First-principles data

aqueous [Ir(NH3)(H2O)5]⁴⁺, octahedral, doublet
functional: B3LYP-D4/C-PCM with 12 explicit outer waters
average Ir–NH3 bond length: 2.068 Å
mean iridium–oxygen distance for inner-sphere water ligands: 2.008 Å
total number of HBs donated to the outer solvating waters: 12
number of H-bonds accepted by the solute from the outer waters: 0.00

aqueous [Ir(NH3)(OH)(H2O)4]²⁺, octahedral, singlet
functional: B3LYP-D4/C-PCM with 12 explicit outer waters
average Ir–NH3 bond length: 2.053 Å
mean bond length ⟨Ir–OH⟩: 2.045 Å
mean iridium–oxygen distance for inner-sphere water ligands: 2.089 Å
total number of HBs donated to the outer solvating waters: 9
number of H-bonds accepted by the solute from the outer waters: 3